Crystal	Space group	Functional	Heat of formation [eV atom⁻¹]
OsLaGe3	#107	BEEF-vdW	-0.5